{"formula": "surface reaction NHN(ads) → NH(ads) + N(ads) on the Mo/N termination of β-Mo₂N(001)", "xc": "rev-vdW-DF2", "remark": "this method missed its lab check", "activation barrier relative to the adsorbed reactant [eV]": 1.04}